Calculated properties

Q: What does r2SCAN+rVV10 give for tetrakis(dimethylamido)molybdenum adsorbed on a full inhibitor layer of butanethiol (bound by BuSH → C4H9S* + ½ H2; 6.1 per nm²), less one molecule per cell, on clean W(110) surface (in-plane cell area 1.48 nm²) (remark: the reference layer relaxed to a lower form)?
A: The shortest H···H distance between the molecule and an inhibitor is 2.26 angstrom, the precursor Mo height relative to the top of the undisturbed layer (highest heavy atom) is 3.2 angstrom and the net molecular charge in the adsorbed state (Bader partitioning) is 0.04 e.

Q: What does r2SCAN+rVV10 give for tricarbonyl(2,3-dimethylbutadiene)ruthenium adsorbed on a full inhibitor layer of butanethiol (bound by BuSH → C4H9S* + ½ H2; 5.7 per nm²), less one molecule per cell, on bare Ru(0001) (1.57 nm² cell)?
A: The shortest H···H distance between the molecule and an inhibitor is 2.19 angstrom and the precursor Ru height relative to the top of the undisturbed layer (highest heavy atom) is 2.0 angstrom.